Computed values

TiRuIrAl (P4mm), neutral Ru-on-Ir antisite, 32-atom cell, from the pure elements
functional: DFT (r2SCAN)
remark: doubtful: it includes the strain energy of another functional's geometry
defect formation enthalpy ΔH_f: -0.01 eV

Al3PAs2 (I-4m2), neutral P vacancy, 30-atom cell, from the pure elements
functional: DFT (r2SCAN)
defect formation enthalpy ΔH_f: 4.89 eV